At the r²SCAN+rVV10//rev-vdW-DF2 level, MoOCl4(ads) → MoCl4(ads) + O(ads) on Mo(110) at a Cl precoverage of 8.0 nm⁻² (1.12 nm² cell) (remark: the same calculation in rev-vdW-DF2 missed its lab check on clean surfaces' barriers; the layer rearranges into a higher form than its reference, and a lower one may exist; any barrier to entering the layer is left out) shows an apparent activation barrier, referenced to the gas-phase reactant of -1.61 eV.